Computed values

GaTlMg6N (F-43m) by HSE06 -> density of states within about 0.4 eV of the Fermi level 0.349 states/eV per atom, highest zone-centre vibration of the computed cell 457.4 cm⁻¹, energy of mixing from Mg6Tl2N and Mg6Ga2N in the Fm-3m structure 5.488 meV/atom
Ba2Sb (I4/mmm) by HSE06 (remark: doubtful) -> density of states within about 0.4 eV of the Fermi level 0.398 states/eV per atom
Mo3As2P (R32) by PBEsol -> density of states within about 0.4 eV of the Fermi level 0.454 states/eV per atom, shear modulus (Hill average) 122.0 GPa, Young's modulus (Hill average) 307.3 GPa, highest zone-centre vibration of the computed cell 362.3 cm⁻¹, energy of mixing from MoP and MoAs in the P-6m2 structure 17.09 meV/atom, Poisson's ratio (Hill average) 0.260
BiPb2Au2Sb (P-4m2) by SCAN (remark: doubtful) -> density of states within about 0.4 eV of the Fermi level 0.324 states/eV per atom
Sc3TaO (Pm-3m) by r2SCAN -> density of states within about 0.4 eV of the Fermi level 1.119 states/eV per atom, highest zone-centre vibration of the computed cell 411.2 cm⁻¹
CSi3 (P3m1) by GAM -> density of states within about 0.4 eV of the Fermi level 0.138 states/eV per atom
TaZr2Se4Te2 (C2/m) by r2SCAN -> density of states within about 0.4 eV of the Fermi level 0.396 states/eV per atom, highest zone-centre vibration of the computed cell 247.1 cm⁻¹
Sr2ZnNi3Si4N2 (C222) by r2SCAN -> density of states within about 0.4 eV of the Fermi level 0.338 states/eV per atom, highest zone-centre vibration of the computed cell 958.1 cm⁻¹, energy of mixing from SrNi2Si2N and SrZn2Si2N in the I4/mmm structure -1.562 meV/atom